Computed values

| compound | space group | theory | result |
|---|---|---|---|
| Ag1 W1 Zn2 | P4/mmm | vdW-DF3-opt1 | mean density of states in a window of roughly ±0.2 eV centred on E<sub>F</sub> 0.302 states/eV per atom |
| Au1 Cu1 Zr4 | Cmmm | r2SCAN meta-GGA | lowest zone-centre optic mode frequency (negative when imaginary) 57.72 cm^-1 |
| Li2Zn2AsP | Cm | r2SCAN meta-GGA | cell volume per atom 15.8 Å³ per atom |
| HfRuIrGa | F-43m | DFT-LDA | heat of formation -0.76 eV/atom |